{"formula": "hexagonal zinc indium sulfide", "sg": "P-3m1", "case": "As replacing S (As(S)) (site 1 of 4), 1 out of 24", "xc": "rev-vdW-DF2", "remark": "doubtful: the moment doesn't fit the electron count, so bands are partly filled on this k-mesh", "calculated gap between the highest occupied and lowest unoccupied levels [eV]": 0.000}
{"formula": "Ag4HgGe2S7", "sg": "Cc", "case": "Mn replacing Ag (Mn(Ag)) (site 2 of 4), 1 out of 8", "xc": "PBE0", "calculated gap between the highest occupied and lowest unoccupied levels [eV]": 1.010, "net μ_spin per cell [μB]": 4, "largest atomic spin magnetic moment [μB]": 4.399}
{"formula": "TiPtS4", "sg": "P-3m1", "case": "Ga replacing Pt (Ga(Pt)), 1 out of 6", "xc": "optB88-vdW", "calculated gap between the highest occupied and lowest unoccupied levels [eV]": 0.000}
{"formula": "alpha-PbO2-type tin dioxide", "case": "Na replacing Sn (Na(Sn)), 1 out of 8", "xc": "hybrid DFT (HSE06)", "remark": "doubtful: the k-mesh, or the interpolation on it, may be too coarse", "calculated gap between the highest occupied and lowest unoccupied levels [eV]": 0.220}
{"formula": "Ga5AlN3P3", "sg": "Cm", "case": "neutral missing Ga atom (V(Ga)) (next to 4 P), 36-atom supercell", "xc": "hybrid DFT (HSE06)", "calculated gap between the highest occupied and lowest unoccupied levels [eV]": 0.000}
{"formula": "CsB3H8", "sg": "Cmcm", "case": "C substituting for B (5-fold site), 1 in 18", "xc": "HSEsol", "calculated gap between the highest occupied and lowest unoccupied levels [eV]": 2.450, "net μ_spin per cell [μB]": 1, "largest atomic spin magnetic moment [μB]": 0.087}
{"formula": "Y3Ag3SnSe8", "sg": "R-3m", "case": "neutral missing Y atom (V(Y)), 30-atom supercell", "xc": "DFT-PBEsol", "calculated gap between the highest occupied and lowest unoccupied levels [eV]": 0.000}
{"formula": "Mo8Ga40Ge", "sg": "R-3", "case": "neutral interstitial B atom (B(i)), 49-atom supercell", "xc": "hybrid DFT (HSE06)", "calculated gap between the highest occupied and lowest unoccupied levels [eV]": 0.000}
{"formula": "21R-silicon carbide", "case": "Br replacing C (Br(C)) (site 1 of 7), 14.3% Br doping", "xc": "MS0", "calculated gap between the highest occupied and lowest unoccupied levels [eV]": 0.000}
{"formula": "CaFeO2Cl", "sg": "C2/m", "case": "Ag replacing Ca (Ag(Ca)), 1 out of 6", "xc": "hybrid DFT (HSE06)", "remark": "not the ground state", "calculated gap between the highest occupied and lowest unoccupied levels [eV]": 0.968, "net μ_spin per cell [μB]": 29, "largest atomic spin magnetic moment [μB]": 4.178}
{"formula": "ordered In0.75Ga0.25Sb", "sg": "P-4m2", "case": "Ge replacing Ga (Ge(Ga)), 1 out of 4", "xc": "DFT (LDA)", "calculated gap between the highest occupied and lowest unoccupied levels [eV]": 0.000}
{"formula": "Ga3N2As", "sg": "P63mc", "xc": "DFT (LDA)", "calculated gap between the highest occupied and lowest unoccupied levels [eV]": 0.000}
{"formula": "Sn2Si2Ge3", "sg": "Cm", "case": "P replacing Si (P(Si)) (site 2 of 4), 1 out of 12", "xc": "optB88-vdW", "calculated gap between the highest occupied and lowest unoccupied levels [eV]": 0.000}
{"formula": "ordered Ta1.75Nb0.25C", "sg": "P3m1", "case": "B replacing C (B(C)) (site 4 of 4), 8.33% B doping", "xc": "r2SCAN+SOC", "calculated gap between the highest occupied and lowest unoccupied levels [eV]": 0.000}
{"formula": "scheelite-type YVO4", "sg": "I41/a", "case": "Ni substituting for V, 25% Ni", "xc": "hybrid DFT (HSE06)", "remark": "doubtful: the cells may be in different spin or electronic states, so their differences needn't come from the stated change", "calculated gap between the highest occupied and lowest unoccupied levels [eV]": 0.975}
{"formula": "stannite copper cadmium tin selenide", "xc": "hybrid DFT (HSE06)", "calculated gap between the highest occupied and lowest unoccupied levels [eV]": 0.681}
{"formula": "MnIn2GeO6", "sg": "R3", "xc": "hybrid DFT (HSE06)", "calculated gap between the highest occupied and lowest unoccupied levels [eV]": 1.826, "largest atomic spin magnetic moment [μB]": 4.568}
{"formula": "YSc7N8", "sg": "Fm-3m", "case": "neutral missing N atom (V(N)) (next to 6 Sc), 32-atom supercell", "xc": "r2SCAN+SOC", "calculated gap between the highest occupied and lowest unoccupied levels [eV]": 0.000}
{"formula": "Mn2CoAl", "sg": "F-43m", "case": "Si replacing Co (Si(Co)), 1 out of 8", "xc": "r2SCAN+rVV10", "remark": "doubtful: the moment doesn't fit the electron count, so bands are partly filled on this k-mesh", "calculated gap between the highest occupied and lowest unoccupied levels [eV]": 0.000}
{"formula": "Ca2Ga2O5", "sg": "Ima2", "case": "Ge substituting for O (4-fold site), 1 in 20", "xc": "DFT (LDA)", "calculated gap between the highest occupied and lowest unoccupied levels [eV]": 0.314}
{"formula": "NiTaO4", "sg": "I41md", "case": "neutral missing O atom (V(O)) (next to 2 Ni and 1 Ta), 36-atom supercell", "xc": "DFT-PBEsol", "remark": "doubtful: the moment doesn't fit the electron count, so bands are partly filled on this k-mesh", "calculated gap between the highest occupied and lowest unoccupied levels [eV]": 0.000}
{"formula": "CdHg7S3Te5", "sg": "P1", "xc": "PBEsol+D3(BJ)", "calculated gap between the highest occupied and lowest unoccupied levels [eV]": 0.000}
{"formula": "LaCuO3", "sg": "P21/c", "case": "neutral La vacancy, 40-atom cell", "xc": "r2SCANh", "calculated gap between the highest occupied and lowest unoccupied levels [eV]": 0.861, "net μ_spin per cell [μB]": 3, "largest atomic spin magnetic moment [μB]": 0.641}
{"formula": "Zn3PBrI2", "sg": "Pm", "case": "neutral missing I atom (V(I)) (3-fold site), 28-atom supercell", "xc": "DFT-PBEsol", "calculated gap between the highest occupied and lowest unoccupied levels [eV]": 0.294}